{"compound": "V3IrN", "space_group": "Pm-3m", "method": "PET-OMat-S (machine-learned potential)", "modulus of rigidity (Hill average) [GPa]": 81.76, "Hill-averaged Young's modulus [GPa]": 222.1, "elastic constant C11 [GPa]": 442.7, "elastic constant C12 [GPa]": 170.4, "elastic constant C44 [GPa]": 57.37, "Poisson's ratio (Hill)": 0.358}
{"compound": "Ti4GeC2P", "space_group": "P-6m2", "method": "PET-MAD-S 1.6 (machine-learned potential)", "modulus of rigidity (Hill average) [GPa]": 107.4, "Hill-averaged Young's modulus [GPa]": 261.5, "elastic constant C11 [GPa]": 271.0, "elastic constant C12 [GPa]": 87.06, "elastic constant C13 [GPa]": 104.5, "elastic constant C33 [GPa]": 252.8}
{"compound": "In2Al5P3Bi4", "space_group": "R3m", "method": "PET-OMat-S (machine-learned potential)", "modulus of rigidity (Hill average) [GPa]": 21.92, "Hill-averaged Young's modulus [GPa]": 56.68, "elastic constant C11 [GPa]": 74.84, "elastic constant C12 [GPa]": 30.22, "elastic constant C13 [GPa]": 27.86, "elastic constant C33 [GPa]": 90.60}
{"compound": "Sn4BiAs2", "space_group": "P1", "method": "PET-OMat-S (machine-learned potential)", "modulus of rigidity (Hill average) [GPa]": 8.13, "Hill-averaged Young's modulus [GPa]": 22.34, "Poisson's ratio (Hill)": 0.374, "v_L (polycrystal) [km s⁻¹]": 2.545, "speed of sound (shear waves, polycrystal) [km s⁻¹]": 1.142, "Debye temperature derived from elastic moduli [K]": 121.1}